DFT results

[HSE06] V_C near the polar-face nitrided SiO2–4H-SiC interface, 0.8 Å into the 4H-SiC from interface 2, the C face, (000-1), of 4H-SiC against nitrided SiO2, at a site bonded to 1 O + 3 Si (remark: one site in one model; this method missed its lab check): isotropic Si-29 hyperfine coupling of the atom with the most spin (charge state +1) = -171.5 MHz